Simulation summary

gaseous RhCp(PH3) (name: (cyclopentadienyl)(phosphine)rhodium) was studied in ωB97M-V//ωB97X-D3(BJ) (remark: a ground state's spin is unsure), where its change in the cation's energy on relaxing from the neutral's geometry equals -0.33 eV and its change in the anion's energy on relaxing from the neutral's geometry equals -0.25 eV. Within ωB97M-V//ωB97X-D3(BJ), gaseous SnCl4(OMe2) (name: tetrachloro(dimethyl ether)tin) is found to have a change in the cation's energy on relaxing from the neutral's geometry (the cation is in loosely held pieces) of -1.16 eV and a change in the anion's energy on relaxing from the neutral's geometry (the anion is in loosely held pieces) of -1.22 eV. Within ωB97M-V//ωB97X-D3(BJ), gaseous GeOCl2 (name: dichlorooxogermanium) is found to have a change in the cation's energy on relaxing from the neutral's geometry of -0.51 eV and a change in the anion's energy on relaxing from the neutral's geometry of -1.53 eV. gaseous SiF3(NEtMe) (name: (ethylmethylamino)trifluorosilane) was studied in ωB97M-V//ωB97X-D3(BJ), where its change in the cation's energy on relaxing from the neutral's geometry equals -0.55 eV. Within ωB97M-V//ωB97X-D3(BJ), gaseous Co(NH2)2 (name: diamidocobalt) (remark: spin-contaminated) is found to have a change in the cation's energy on relaxing from the neutral's geometry of -0.26 eV. gaseous CuH2 (name: copper dihydride) was studied in ωB97M-V//ωB97X-D3(BJ) (remark: spin-contaminated), where its change in the cation's energy on relaxing from the neutral's geometry (the cation is rearranged) equals -3.32 eV. Within ωB97M-V//ωB97X-D3(BJ), gaseous SnCl(NH2)3 (name: triamidochlorotin) is found to have a change in the cation's energy on relaxing from the neutral's geometry of -1.08 eV. gaseous SiEtCl3 (name: trichloro(ethyl)silane) was studied in ωB97M-V//ωB97X-D3(BJ), where its change in the cation's energy on relaxing from the neutral's geometry equals -0.91 eV. Within ωB97M-V//ωB97X-D3(BJ), gaseous SiCl2(OH)2 (name: dichlorodihydroxysilane) is found to have a change in the cation's energy on relaxing from the neutral's geometry of -0.69 eV. gaseous AlCl2(Me-amd) (name: dichloro(N,N'-dimethylacetamidinato)aluminium) was studied in ωB97M-V//ωB97X-D3(BJ), where its change in the cation's energy on relaxing from the neutral's geometry equals -0.30 eV. Within ωB97M-V//ωB97X-D3(BJ), gaseous PtI (name: platinum monoiodide) (remark: the ion may have a lower form) is found to have a change in the cation's energy on relaxing from the neutral's geometry of 0.00 eV. gaseous BCl2(OiPr) (name: dichloro(isopropoxy)borane) was studied in ωB97M-V//ωB97X-D3(BJ), where its change in the cation's energy on relaxing from the neutral's geometry equals -0.67 eV. gaseous BiBr (name: bismuth monobromide) was studied in ωB97M-V//ωB97X-D3(BJ), where its change in the cation's energy on relaxing from the neutral's geometry equals -0.07 eV and its change in the anion's energy on relaxing from the neutral's geometry equals -0.12 eV. gaseous AlHI (name: hydridoiodoaluminium) was studied in ωB97M-V//ωB97X-D3(BJ), where its change in the cation's energy on relaxing from the neutral's geometry equals -0.87 eV and its change in the anion's energy on relaxing from the neutral's geometry equals -0.55 eV. Within ωB97M-V//ωB97X-D3(BJ), gaseous LaHEt2 (name: diethylhydridolanthanum) is found to have a change in the cation's energy on relaxing from the neutral's geometry (the cation is rearranged) of -0.97 eV and a change in the anion's energy on relaxing from the neutral's geometry of -0.21 eV. Within ωB97M-V//ωB97X-D3(BJ), gaseous Ti(NMe2)(OH)2 (name: (dimethylamido)dihydroxotitanium) is found to have a change in the cation's energy on relaxing from the neutral's geometry of -0.26 eV. gaseous SCl (name: sulfur monochloride) was studied in ωB97M-V//ωB97X-D3(BJ), where its change in the cation's energy on relaxing from the neutral's geometry equals -0.12 eV and its change in the anion's energy on relaxing from the neutral's geometry equals -0.16 eV. Within ωB97M-V//ωB97X-D3(BJ), gaseous GaH2(OH2) (name: aquadihydridogallium) is found to have a change in the cation's energy on relaxing from the neutral's geometry of -1.37 eV and a change in the anion's energy on relaxing from the neutral's geometry (the anion is in loosely held pieces) of -1.09 eV. Within ωB97M-V//ωB97X-D3(BJ), gaseous Ti(NMe2) (name: (dimethylamido)titanium) (remark: a ground state's spin is unsure) is found to have a change in the cation's energy on relaxing from the neutral's geometry of -0.17 eV and a change in the anion's energy on relaxing from the neutral's geometry of -0.04 eV. Within ωB97M-V//ωB97X-D3(BJ), gaseous ReO (name: rhenium monoxide) (remark: a ground state's spin is unsure; lacks the spin-orbit correction) is found to have a change in the cation's energy on relaxing from the neutral's geometry of -0.01 eV and a change in the anion's energy on relaxing from the neutral's geometry of -0.09 eV. Within ωB97M-V//ωB97X-D3(BJ), gaseous TaFCl3 (name: trichlorofluorotantalum) is found to have a change in the cation's energy on relaxing from the neutral's geometry of -0.69 eV. gaseous WOCl4(PMe3) (name: tetrachlorooxo(trimethylphosphine)tungsten) was studied in ωB97M-V//ωB97X-D3(BJ), where its change in the cation's energy on relaxing from the neutral's geometry (the cation is in loosely held pieces) equals -1.19 eV and its change in the anion's energy on relaxing from the neutral's geometry equals -0.40 eV. gaseous Te(NMe2)(OH) (name: (dimethylamido)(hydroxo)tellurium) was studied in ωB97M-V//ωB97X-D3(BJ), where its change in the cation's energy on relaxing from the neutral's geometry equals -0.63 eV. Within ωB97M-V//ωB97X-D3(BJ), gaseous GaMe(vinyl) (name: methyl(vinyl)gallium) is found to have a change in the cation's energy on relaxing from the neutral's geometry of -1.18 eV and a change in the anion's energy on relaxing from the neutral's geometry of -0.45 eV.